Q: What does rev-vdW-DF2 give for the band of the Si-Si stretch of Si bonded to three Cl and Si (mixed with the symmetric Si-Cl stretch of Cl bonded to Si; one mode per cell) at the reacting site after the step O-SiMe3* + Si2Cl6 → O-Si(SiCl3)Cl2* + SiMe3Cl (earlier: SiMe3(NMe2) binds at O-H and loses NMe2 as HNMe2; SiCl3 = trichlorosilyl) on α-cristobalite SiO2(101) with 4.9 single silanols per nm² (1.6 nm² cell) (remark: not checked against measurements; the product may have lower forms)?
A: The integrated IR absorption intensity per cell, polarised along the surface normal is 6.7 km/mol.

Q: What does rev-vdW-DF2 give for the band of the N-H stretch of weakly hydrogen-bonded NH bonded to two Si (one mode per cell) at the reacting site after the step N-H* + SiMe3(NMe2) → N-SiMe3* + HNMe2 on NH₂/H-terminated Si(100)-(2×1) (one of each per dimer, all NH₂ on the same side of the dimer row) (1.2 nm² supercell) (remark: not checked against measurements; the product may have lower forms)?
A: The integrated IR absorption intensity per cell, polarised along the surface normal is 0.4 km/mol.

Task: estimate the PBEsol result for the band of the wag of CH2 bonded to C and Ru (the lower in wavenumber of 2 such; one mode per cell) at the reacting site after the step Ru(dmbd)(CO)3 → Ru(dmbd)(CO)2* + CO (dmbd = 2,3-dimethylbutadiene) on β-Si3N4(0001) with 6.0 NH2 and 6.0 NH per nm² (1.5 nm² cell) (remark: not checked against measurements; the product may have lower forms).
Answer: integrated IR absorption intensity per cell, polarised along the surface normal 1.7 km/mol